Computed values

Crystal; Space group; Case; Theory; Remark; Result
rubidium tetrachloromanganate(II) (Rb2MnCl4); No. 139; (001) face, Cl-terminated, with Rb beneath; r2SCAN+U+rVV10; -; on-site magnetic moment μ of the outermost Mn atoms 4.44 Bohr magnetons
barium strontium silicide (BaSrSi); No. 62; (001) face, Ba-terminated, with Si beneath; r2SCAN; -; mean of the two principal surface stresses (tension positive) 0.4 N/m
β-hafnium molybdate; -; O vacancy (V_O), 8f (0.13, 0.46, 0.66); r2SCAN with HSE06 band edges; further charges may be stable; "(+2/+1) thermodynamic transition level above the valence band edge 2.43 eV; (+2/+1) thermodynamic transition level below the conduction band edge 1.95 eV"
NiAs-type BaO; P63/mmc; O vacancy; r2SCAN with HSE06 band edges; further charges may be stable; "unpaired-electron count n_unp at a net charge of +2 0.00; unpaired-electron count n_unp at a net charge of +1 1; unpaired-electron count n_unp at a net charge of 0 0.00"
aluminum oxychloride (AlOCl); No. 29; (010) face, Cl-terminated, with Al beneath; r2SCAN+rVV10; -; surface energy σ 0.09 J m-2
hafnium palladium antimonide (HfPdSb); No. 62; selenium dissolved at low concentration; r2SCAN; it replaces Sb; "solution enthalpy at the solid solubility limit 1.87 eV; relaxation volume ΔV_rel -5.3 Å³ per solute atom"
barium indium phosphide (Ba3InP3); No. 62; (001) face, terminated by half a plane of Ba, with Ba, P, P, P, Ba, In, In, Ba, P, P, P, Ba, 2 Ba and Ba beneath; r2SCAN+rVV10; -; mean of the two principal surface stresses (tension positive) 0.2 N/m
Ba3NiIr2O9; P63/mmc; (10-11) surface, ending in Ni over Ba2O6; r2SCAN; -; work function 4.11 eV
zinc molybdenum oxide (ZnMo2O7); No. 4; H interstitial defect (H_i); DD-RSH-CAM; -; "(+1/0) thermodynamic transition level above the valence band edge 4.58 eV; (+1/0) thermodynamic transition level below the conduction band edge 2.49 eV; (0/-1) thermodynamic transition level above the valence band edge 6.96 eV; (0/-1) thermodynamic transition level below the conduction band edge 0.10 eV"
Sb4Se3S3; Pmc21; neutral Se vacancy, site 2a at 0 0.38 0.53, Se-rich; r2SCAN+rVV10; -; "formation energy without structural relaxation 1.96 eV; variation of the total magnetic moment 0.0 Bohr magnetons"
gallium nitride (GaN); -; Al-C pair (Al_Ga–C_N); r2SCAN; -; metastable (+1/0) thermodynamic transition level above the valence band edge -0.12 eV
InAlP2; P-4m2; Si on Al's site; HSE06; further charges may be stable; "(+1/0) thermodynamic transition level above the valence band edge 2.22 eV; (+1/0) thermodynamic transition level below the conduction band edge 0.05 eV"